Calculated properties

We ran PBEsol on hexagonal Al1 Rb1 Si1 [P-6m2, no. 187] (using the CsAlSi cell parameters) (remark: without LO-TO splitting) and found that its highest optical phonon frequency at Γ is 432 cm^-1. We ran r2SCAN on A15 V3Sn [Pm-3n] (-1% uniaxial strain along [110]) (remark: without LO-TO splitting) and found that its highest optical phonon frequency at Γ is 267 cm^-1.